## V2FeNiIr2Al2 (P-4m2)
r2SCAN results
cell volume per atom: 13 Å^3/atom

## AgF<sub>6</sub>KNa (#5)
r2SCAN results
cell volume per atom: 17 Å^3/atom

## Sr2Ir12Si7 (P-3)
r2SCAN results
cell volume per atom: 15 Å^3/atom

## CuFeZn<sub>2</sub> (#166)
r2SCAN results
cell volume per atom: 13 Å^3/atom

## NdO<sub>12</sub>P<sub>4</sub>Tl (#14)
r2SCAN results
cell volume per atom: 14 Å^3/atom

## AlGaHgSe<sub>4</sub> (#82)
r²SCAN+rVV10 results
cell volume per atom: 25 Å^3/atom

## MgPRb (#129)
r²SCAN+rVV10 results
cell volume per atom: 26 Å^3/atom

## Ba<sub>5</sub>Mg<sub>4</sub>Zn<sub>4</sub> (#87)
r2SCAN results
cell volume per atom: 32 Å^3/atom